Calculated properties

Be2GeO4 [I-4] by HSE06 => calculated smallest valence-to-conduction band separation at the same k-point 6.11 eV
Ba₇Cl₂F₁₂ [P6̄, hexagonal] by HSE06 => calculated smallest valence-to-conduction band separation at the same k-point 7.60 eV
BeO₃Si [Ibam, orthorhombic] by HSE06 => calculated smallest valence-to-conduction band separation at the same k-point 7.73 eV
Ti5Ni4CuGaGe4 [R3m] by HSE06 => calculated smallest valence-to-conduction band separation at the same k-point 0.99 eV, mass per unit volume 6.68 g/cm³, energy relative to the most stable decomposition products 43 meV/atom
ordered Mg₀.₅Zn₀.₅Sb₂ [P2₁/c, monoclinic] by HSE06 => calculated smallest valence-to-conduction band separation at the same k-point 0.78 eV
AlBaNO [Pbca, orthorhombic] by HSE06 => calculated smallest valence-to-conduction band separation at the same k-point 3.69 eV
Cs2ZnTe2 [Ibam] by HSE06 => calculated smallest valence-to-conduction band separation at the same k-point 3.10 eV
ordered Mg₀.₅Zn₂.₅N₂ [C2, monoclinic] by HSE06 => calculated smallest valence-to-conduction band separation at the same k-point 1.30 eV, mass per unit volume 5.94 g/cm³, energy relative to the most stable decomposition products 113 meV/atom
AsGaGe₂Si₄ [R3m, rhombohedral] by HSE06 => calculated smallest valence-to-conduction band separation at the same k-point 1.26 eV
AuLuMgS₃ [R3m, rhombohedral] by HSEsol => calculated smallest valence-to-conduction band separation at the same k-point 3.91 eV, calculated energy gap including spin-orbit interaction 3.09 eV, mass per unit volume 5.68 g/cm³, energy relative to the most stable decomposition products 28 meV/atom
Cu₄O₈Pt₃Zn [C2/m, monoclinic] by r2SCAN+U => calculated smallest valence-to-conduction band separation at the same k-point 0.83 eV
Pd₂S₃ [Pmmn, orthorhombic] by r2SCAN+rVV10 => calculated smallest valence-to-conduction band separation at the same k-point 0.58 eV
BeBr₄Se₄Zn₅ [Cmm2, orthorhombic] by HSE06 => calculated smallest valence-to-conduction band separation at the same k-point 3.34 eV, mass per unit volume 4.23 g/cm³, energy relative to the most stable decomposition products 24 meV/atom
BInS₂ [I4/mcm, tetragonal] by HSE06+D3 => calculated smallest valence-to-conduction band separation at the same k-point 1.69 eV, calculated energy gap including spin-orbit interaction 1.04 eV, mass per unit volume 4.30 g/cm³, energy relative to the most stable decomposition products 108 meV/atom
CaGeN₃NaSr [C2/m, monoclinic] by HSE06 => calculated smallest valence-to-conduction band separation at the same k-point 3.09 eV
Al₂O₇Te₂ [P3̄m1, trigonal] by HSE06 => calculated smallest valence-to-conduction band separation at the same k-point 5.31 eV, calculated energy gap including spin-orbit interaction 5.18 eV